{"compound": "CaTiWO6 (calcium titanium tungsten oxide)", "space_group": "P-31c", "system": "electrons", "method": "r²SCAN + spin-orbit coupling", "remark": "The electrons are so heavy that they may hop rather than move in bands, which the calculation assumes", "maximum PF/τ at 300 K [×10¹⁰ W/(m K² s)]": 5.8, "maximum PF/τ at 600 K [×10¹⁰ W/(m K² s)]": 9.0, "maximum PF/τ at 900 K [×10¹⁰ W/(m K² s)]": 10}
{"compound": "Cs2NaAl3F12 (cesium sodium aluminum fluoride)", "space_group": "R-3m", "system": "holes", "method": "HSE06 + spin-orbit coupling", "remark": "The holes are so heavy that they may hop rather than move in bands, which the calculation assumes", "maximum PF/τ at 300 K [×10¹⁰ W/(m K² s)]": 7.7, "maximum PF/τ at 600 K [×10¹⁰ W/(m K² s)]": 7.7, "maximum PF/τ at 900 K [×10¹⁰ W/(m K² s)]": 8.1}
{"compound": "chalcopyrite CuGaSe2", "space_group": "I-42d", "system": "holes", "method": "HSE06 + spin-orbit coupling", "maximum power factor divided by relaxation time at 300 K with a Seebeck coefficient magnitude of at least 100 μV/K [×10¹⁰ W/(m K² s)]": 7.8}
{"compound": "Ba2TeO5", "space_group": "C2/c", "system": "holes", "method": "r²SCAN + spin-orbit coupling", "remark": "The holes are so heavy that they may hop rather than move in bands, which the calculation assumes", "maximum PF/τ at 300 K [×10¹⁰ W/(m K² s)]": 13, "maximum PF/τ at 600 K [×10¹⁰ W/(m K² s)]": 18, "maximum PF/τ at 900 K [×10¹⁰ W/(m K² s)]": 18}